Simulation summary

| crystal | symmetry | system | method | remark | result |
|---|---|---|---|---|---|
| clean m-HfO2(001) | - | surface Hf atom (bonded to 5 O, and to O of the adsorbate; 0.8 Å below the adsorbate-free surface's top heavy atom) beside intact adsorbed CO2, coverage 0.95 per nm² | HSE06 ΔSCF on r2SCAN+rVV10 geometries | its lab check passed, but had no case like this; the surface is metastable, as it has a lower form; its calibration, in a metal, may not carry over; less sure for a transition metal in a compound | Hf 4f7/2 binding energy (referenced to the vacuum level of the adsorbate-free surface, calibrated to one measured line) 22.25 eV |
| P42/nmc tetragonal HfO2, La on 12.5% of cation sites, compensating O vacancies on 3.12% of O sites | - | clamped to the polar phase's (111) plane at +2% biaxial strain, in its own lowest orientation, one quasi-random Hf28La4O62 cell | r2SCAN | the same calculation in r2SCAN+rVV10 missed its lab check; the tetragonal cell is distorted, and is tetragonal only on average | energy difference with respect to the film in the monoclinic phase -44.1 meV per formula unit |
| copper | #225 | ordered alloy with phosphorus at a site fraction x = 1/16 on the copper sublattice, neutral Cu15P cell of symmetry Im-3m, in tension along [110], other stresses relaxed | RPBE | - | σ_true (tension, ε = 1%) 1.02 GPa; σ_true (tension, ε = 2.5%) 2.21 GPa; σ_true (tension, ε = 5%) 3.32 GPa; σ_true (tension, ε = 6.2%) 3.58 GPa; σ_true (tension, ε = 7.5%) 3.65 GPa; σ_true (tension, ε = 8.8%) 3.51 GPa |
| BN | F-43m | S on N's site next to a vacancy of B, charge +1, spin 1/2, about Cs symmetry, nucleus: B with 3 N at 1.53 to 1.55 Å and 1 S at 1.89 Å, 3.08 Å from the atom with the most spin | DD-PBE0 on HSE06 geometries | may be spin-contaminated | isotropic ¹¹B hyperfine coupling constant -21.4 MHz; axial part b of the boron-11 hyperfine tensor (where A∥ = a + 2b) -4.79 MHz; C_Q(¹¹B) 1.11 MHz; ∫(ρ↑ − ρ↓) dV over the atom's Voronoi cell -0.056 electrons |
| process e⁻ + Mn(CF3)(CO)4 → Mn(CO)4 + CF3⁻ (dissociative attachment, gas phase) | - | - | ωB97M-V//ωB97X-D3(BJ) | not checked against measurements; a ground state's spin is unsure | 0 K thermochemical limit for the reaction 1.16 eV |
| HI(ads) → H(ads) + I(ads) on Mo(321) with 6.3 I atoms per nm² preadsorbed | - | 1.11 nm² cell | harmonic transition-state theory on RPBE//rev-vdW-DF2 | an adsorbed state may be short-lived; the reactant is unbound in this method, so this means little | log10 of the forward rate coefficient in s⁻¹ at 200 °C 12.2; log10 of the forward rate coefficient in s⁻¹ at 300 °C 12.3; log10 of the forward rate coefficient in s⁻¹ at 400 °C 12.4 |
| wurtzite GaN | P63mc | Mn on Ga's site next to interstitial F, charge +1, spin 1, about Cs symmetry, nucleus: Mn with 1 F at 1.85 Å and 4 N at 1.87 to 1.91 Å, part of the defect and with the most spin | PBEsol on HSE06 geometries | may be spin-contaminated | ∫(ρ↑ − ρ↓) dV over the atom's Voronoi cell 2.008 electrons |
| Si(100)-(2×1) with the dangling bond of every dimer atom saturated by one F | - | O atom (in CH2O2; bonded to H and C) of reacted HCOOH (inserted into a surface Si-Si bond), coverage 0.85 per nm² | PBEsol ΔSCF on r2SCAN+rVV10 geometries | not checked against measurements; other products may be lower | ΔBE(O 1s) vs. O bonded to H and C in HCOOH(g) -1.46 eV |
| In-Ga-Zn oxide (amorphous, 2:1:2 metal atomic ratio) | - | O atom (bonded to 1 In and 3 Zn; 3.93 Å from the defect) at an O vacancy (charge +2; the missing O was bonded to 1 In, 1 Ga and 2 Zn; nearest metals Ga at 2.1 Å, Zn at 2.4 Å, In at 2.6 Å, Zn at 2.8 Å and In at 3.1 Å) | r2SCAN | not checked against measurements; a learned potential made the glass; includes a lasting rearrangement of the glass; without the cell's charged background, about 0.2 eV higher per unit of positive charge; with the core hole its sign may differ | O 1s binding energy shift in the initial-state approximation, relative to the O mean in the pristine film 0.30 eV; initial-state ΔBE(O 1s) vs. the same atom without the defect -0.01 eV |
| beta-Ga2O3 | C2/m | Zn on Ga's site next to interstitial Li, charge +1, spin 1/2, on the Ga site with 4 O at a mean 1.84 Å, about C1 symmetry, nucleus: Ga with 4 O at 1.81 to 1.90 Å, 1.9 Å from the atom with the most spin | HSE06 | the isotropic part lacks core polarization | smallest-magnitude principal value of the ⁶⁹Ga hyperfine tensor -57.6 MHz; ⁶⁹Ga A-tensor eigenvalue of intermediate magnitude -58.5 MHz; ⁶⁹Ga A-tensor eigenvalue of largest magnitude -60.7 MHz |
| β-Si3N4(0001) with 6.0 NH2 and 6.0 NH per nm² | - | etch step (*N)HfF3 + HF(g) + H2O(g) → *NH + HfF4(g) + H2O(g) (HF breaking the last Hf-N back bond, with H2O as the proton's relay; once the site has reacted with 2 HF; Hf in place of the reacting Si atom; the site also has a dative bond to *NH2), 1.50 nm² cell | r2SCAN+rVV10 | - | d(N–H) of the new bond in the product 1.01 Å |
| the reaction AlH3(N(CH3)3)* → AlH3* + N(CH3)3* on Al/Ir-terminated IrAl(110) precovered with 9.8 F per nm² | - | 1.02 nm² cell | optB88-vdW//rev-vdW-DF2 | the same calculation in rev-vdW-DF2 missed its lab check on clean surfaces' barriers; the layer has a lower arrangement that the search missed; the surface itself rearranges; counts from the reactant's rearranged layer; the search may have missed a lower arrangement of the layer; may include a further rebuilding of the surface; no saddle was found on the path; the clean surface's value is doubtful | ΔE_max of the proposed path (covered − clean surface, gas-phase reference) -1.32 eV |
| H_i in the interfacial region of Al2O3 on Ge(001) | - | 2.2 Å into the Ge from interface 2, the lower (001) face of Ge against Al2O3, bonded to 1 O at charge +1, bonded to 1 Ge at charge -1 | HSE06 | one site in one model; its depth differs with its charge; this method missed its lab check | defect effective U parameter centered on charge state 0 -1.42 eV |
| intermetallic ScAl | #221 | isolated [110] nanowire with a diameter of 0.78 nm, made, 12 atoms per repeat, as Al6Sc6 | RPBE on rescaled r2SCAN geometries | not checked against measurements | energy per atom relative to the bulk crystal at 0 K 0.860 eV/atom; excess energy per unit nominal surface area at 0 K 1.38 J/m² |
| amorphous CaMgSi2O6 network | - | one H2 molecule, at one cell's bottleneck, in a ring of 2 Ca, 1 Mg, 4 Si and 7 O atoms, centred 1.47 Å from the nearest atom of the undisturbed glass, closest contact H to O 1.75 Å, at the transition state | r2SCAN+rVV10 | a learned potential made the glass; bonds of the glass change | highest harmonic eigenfrequency of the guest with the glass immobilised 4180 cm⁻¹; 2nd highest harmonic normal-mode frequency of the gas species with the glass network fixed 1050 cm⁻¹; guest harm. vib. freq. (3rd highest, glass fixed) 830 cm⁻¹; 4th highest guest harmonic frequency in the frozen-host approximation 660 cm⁻¹; 5th highest guest harmonic frequency in the frozen-host approximation 600 cm⁻¹ |
| isolated slab with 4 metal-atom layers built from bulk ferroelectric Pca21 Hf0.5Zr0.5O2 in the (100) orientation | - | polar axis c, Hf and Zr in alternate planes, with 2 H2O taken up on each face per 26 Å² cell | r2SCAN+rVV10 | not checked against measurements | surface stress f along the 5.04 Å cell axis (f > 0 for tension) 0.52 N/m; surface stress ⊥ 5.04 Å cell edge (+ tensile, − compressive) -1.18 N/m; absolute in-plane shear surface stress parallel to the 5.04 Å cell edge 1.29 N/m |
| 4H-silicon carbide | - | C-site Nb, 4H polytype, quasi-cubic (k) C site, charge +1, Nb relaxed off the site | PBEsol (partly with r2SCAN force constants) + T-matrix | not checked against measurements; the defect's scattering is probably a little low; a charged defect's resonance can depend on the cell's size; from a small supercell, whose images affect the defect strongly | lowest-lying phonon scattering resonance frequency, phase-shift derived, sharp or broad 3.9 THz |
| magnesium oxide | #225 | Mg-site Ti next to Mg-site Na, charge 0, spin 1/2, about Cs symmetry, nucleus: O with 4 Mg at 2.02 to 2.15 Å, 1 Ti at 2.05 Å and 1 Na at 2.23 Å, 2.05 Å from the atom with the most spin | PBEsol on HSE06 geometries | - | ¹⁷O isotropic hyperfine coupling constant 2.54 MHz; axial component of the ¹⁷O hyperfine tensor, (A∥ − A_iso)/2 -4.43 MHz; oxygen-17 quadrupole coupling constant (QCC) -1.13 MHz; ∫(ρ↑ − ρ↓) dV over the atom's Voronoi cell 0.029 electrons |
| monoclinic (P21/c) HfO2 with La on 6.25% of the cation sites and V on 6.25% of the cation sites | - | stress-free, one quasi-random Hf28La2V2O64 cell | LDA | not checked against measurements | computed electronic band gap (counting any defect levels) 1.9 eV |
| Ge–Si bond oxidation by aqueous H2O2/NH3 in the GeH(SiH3)2-SiH3 cluster model of SiGe | - | 3 further explicit waters, etchant at 1 mol/L, its parts already together, multistep oxidation | ωB97M-V/SMD//B3LYP-D4 | this method missed its lab check; ωB97M-V's barriers for Ge and SiGe are far above those from measured etch rates | Δ‡G at 25 °C (greatest increase from the reactants or any preceding local minimum) 77.7 kJ mol⁻¹; lg(k/s⁻¹) per bond from Eyring theory at 25 °C and c(preassociated etchant) = 1 mol/L -0.8 |
| aqueous cleavage of the Si-O bond of SiF-O at a bridgehead of the cage Si(OSiH2O)3SiH (a cluster model of SiO2) by HF with H3O⁺ | - | 3 further explicit waters, etchant at 1 mol/L, its parts already together, associative path | ωB97M-V/SMD//B3LYP-D4 | this method missed its lab check; in ωB97M-V/SMD it lies below a neighboring minimum, so is no barrier from that side | TS2 free energy referenced to the free reactants (H-transfer step, T = 25 °C) 48.2 kJ mol⁻¹; Gibbs free energy of TS3 (Si-O bond cleavage) relative to the separated reactants at 25 °C 46.2 kJ mol⁻¹ |
| p(2×2)-O/Ir(111) (0.25 ML, fcc hollow) | - | O atom (bonded to S) of intact adsorbed SOCl2, coverage 0.98 per nm² | r2SCAN on r2SCAN+rVV10 geometries | at best metastable, as a reacted form is lower | Bader effective charge of oxygen in the ground state -1.18 e; Bader charge of O with the core hole (hole charge included) -0.75 e; change in adsorbate Bader electron population from the ground state to the core-hole state (overestimates electron transfer) 0.74 |
| alpha-alumina | #167 | H interstitial next to Al-site Zr, charge -2, spin 1, about C3 symmetry, nucleus: Al with 6 O at 1.83 to 2.02 Å, 3.44 Å from the atom with the most spin, mean of 3 alike | r2SCAN on HSE06 geometries | the isotropic part lacks core polarization | a_iso(²⁷Al) 5.52 MHz; ²⁷Al anisotropic hyperfine constant b (A∥ = a + 2b) 0.51 MHz |
| antipolar Pbca ZrO2 co-doped with 3.12% Y and 3.12% Gd on the cation sublattice and charge-compensated by 1.56% vacancies on the O sublattice | - | stress-free, one quasi-random Zr30YGdO63 cell | HSE06 on r2SCAN+rVV10 geometries | not checked against measurements; 4f levels left out | computed electronic band gap (counting any defect levels) 4.9 eV |